First-principles data

r²SCAN+rVV10//rev-vdW-DF2 predicts that the reaction SiClF2* → SiClF* + F* on Mo/Si-terminated tetragonal MoSi2(110) (remark: the same calculation in rev-vdW-DF2 missed its lab check) has a forward activation barrier from the adsorbed reactant of 0.91 eV.
r²SCAN-D4//ωB97X-D3(BJ) gives the gas-phase dissociative ionization e⁻ + MoCl4(PMe3)2 → MoCl4(PMe3) + PMe3⁺ + 2 e⁻ (remark: not checked against measurements) a thermochemical threshold at 0 K of 8.81 eV.
r²SCAN predicts that a Zn atom (bonded to 4 O; 3.88 Å from the defect) at interstitial H (charge -1; as H on metal; nearest metals Zn at 1.7 Å, Ga at 1.8 Å, Zn at 2.7 Å, Ga at 2.9 Å and Zn at 3.0 Å) in amorphous InGaZnO4 (remark: such values missed their lab check; a learned potential made the glass; usually not the lowest form at this charge) has a nuclear quadrupole coupling constant C_Q of ⁶⁷Zn of 41.2 MHz and an asymmetry ηQ of the quadrupole coupling tensor of 0.29.
RPBE//rev-vdW-DF2 predicts that the reaction MoO2Cl2(g) + H2(g) → Mo(s) + O2(g) + 2 HCl(g) (remark: this method missed its lab check, putting depositions too far uphill) has a reaction energy without zero-point or thermal corrections of 5.47 eV, a ΔG_rxn (200 °C, each gas at 1 bar) of 4.81 eV, a ΔG_rxn (300 °C, each gas at 1 bar) of 4.67 eV and a ΔG_rxn (400 °C, each gas at 1 bar) of 4.54 eV.
ωB97M-V//ωB97X-D3(BJ) gives the gas-phase dissociative electron attachment e⁻ + MoCl(OH) → MoCl + OH⁻ (remark: not checked against measurements) a thermochemical threshold at 0 K of 2.33 eV.
PBEsol + Boltzmann transport with a constant mean free path gives Ca4In2N (space group I41/amd) (r2SCAN structure) (remark: not checked against measurements) a transverse orbital magnetoresistance Δρ/ρ at Bλ = 100 T nm (averaged over three axes) of 2.8 %, a transverse orbital magnetoresistance Δρ/ρ at Bλ = 1000 T nm (averaged over three axes) of 60 %, an orbital contribution to the longitudinal magnetoresistance at Bλ = 100 T nm, averaged over x, y and z of 0.40 % and an orbital contribution to the longitudinal magnetoresistance at Bλ = 1000 T nm, averaged over x, y and z of 2.8 %.
LAK on r²SCAN geometries predicts that an O atom (bonded to 2 In and 2 Zn at 1.95 to 2.24 Å) in amorphous 5:1:6 indium-gallium-zinc oxide (quenched sample no. 3, free of defects) (remark: such values missed their lab check; a learned potential made the glass) has a ¹⁷O quadrupole coupling C_Q (eQV_zz/h) of -1.07 MHz.
r²SCAN+rVV10 predicts that monoclinic (P21/c) Hf0.5Zr0.5O2 with Be on 3.12% of the cation sites and compensating vacancies on 1.56% of the O sites (clamped to the polar phase's (111) plane at 0% biaxial strain, in its own lowest orientation, one quasi-random Zr16Hf15BeO63 cell) (remark: the monoclinic phase is strongly distorted) has a ρ of 7.615 g/cc and an effective polar phonon frequency ω_eff of 272 1/cm.
RPBE on r²SCAN+rVV10 geometries predicts that one Ir atom on free-standing pristine graphene, at 6% biaxial tension (remark: the same calculation in r2SCAN+rVV10 missed its lab check) has a binding energy at the most stable site, relative to the free atom (positive = bound) of 1.16 eV and a transition-state energy relative to the isolated atom, for passage through the sheet of 1.61 eV.
transition-state theory on optB88-vdW//r²SCAN+rVV10 gives the reaction O-H* + Mo(NMe2)4 → O-Mo(NMe2)3* + HNMe2 (Mo(NMe2)4 = tetrakis(dimethylamido)molybdenum) at a full inhibitor layer of (dimethylamino)trimethylsilane (bound by SiMe3(NMe2) + H* → SiC3H9* + C2H7N; 2.8 per nm²) on non-crystalline SiO₂ with 4.1 surface OH groups per square nanometer (at a gas pressure of 10 Pa, in a 1.45 nm² simulation cell) (remark: not checked against measurements; from a constrained structure, not a true saddle; one patch of a glass that a learned potential made; the slab has a lower form; with estimated vibrations) an Arrhenius activation energy of the surface reaction starting from the adsorbed state at 250 °C of 2.58 eV, a log10 k_fwd (k_fwd in s⁻¹, adsorbed reactant) at 250 °C of -15.0, a log10 of the backward rate constant (s⁻¹) at 250 °C of 5.4 and a lg of the reactive collision probability at the surface at 250 °C of -27.2.
DD-PBE0 on HSE06 geometries gives a vacancy of O in monoclinic ZrO2 (space group P21/c) (charge -1, spin 1/2, on the O site with 4 Zr at a mean 2.21 Å, about C1 symmetry) a total oxygen spin population of 0.27 electrons and a total zirconium spin population of 0.73 electrons.
B3LYP-D4/C-PCM with no outer waters predicts that [CoCl₂(H₂O)₄]⁰(aq) (octahedral quartet, three unpaired electrons) has a r(O–H) for the most positive H of 0.971 Å, a ZPE correction of 259.9 kJ mol⁻¹ and a CN_Co of 6.
r²SCAN+rVV10 gives the reaction Hf(NO3)4 → Hf(NO3)3* + NO3* on non-crystalline Al₂O₃ with 7.2 surface OH groups per square nanometer (cell footprint 1.11 nm²) (remark: one patch of a glass that a learned potential made; other bonds change too; the slab has a lower form) a Hf–O separation at the saddle point for the bond that forms of 2.22 Å, an O–Al separation at the saddle point for the bond that forms of 1.98 Å, a shorter of the two scissile hafnium–oxygen bond distances at the transition state of 3.31 Å, a hafnium–oxygen distance in the transition state for the longer of the two such bonds broken in the reaction of 4.01 Å and a lower limit of the transition-state imaginary frequency of 70 1/cm.
LDA on PBEsol geometries gives antisite disorder in Al3Hf (space group I4/mmm) (D022 structure, long-range order parameter 0.00, where 1 is ordered and 0 random) (remark: a cell changed shape, which a film might not allow) a density of states at the Fermi level of 0.50 states/(eV atom) and an E − E_perfect per atom of 0.232 eV per atom.
ωB97X-D3(BJ) predicts that gaseous Si(GeH3)(OMe)3 (name: (germyl)trimethoxysilane) has a Si–Ge interatomic distance of 2.359 Å, a shortest center-to-ligand Si-O distance of 1.632 Å, a longest Si–O distance from the central atom to a ligand of 1.643 Å, a min ∠Ge-Si-O of 106 °, a widest angle at silicon between Si–Ge and Si–O bonds of 113 ° and an O-Si-O bond angle (min.) of 106 °.
HSE06 on r²SCAN geometries gives a Zn atom (bonded to 4 O; 3.54 Å from the defect) at interstitial H (charge -1; as H on metal; nearest metals Zn at 1.7 Å, Zn at 1.7 Å, Zn at 2.8 Å, Ga at 2.8 Å and Zn at 3.1 Å) in amorphous ternary oxide containing gallium and zinc in a mole ratio of 1 to 2 (remark: such values missed their lab check; a learned potential made the glass; usually not the lowest form at this charge) a nuclear quadrupole coupling constant C_Q of ⁶⁷Zn of -20.6 MHz.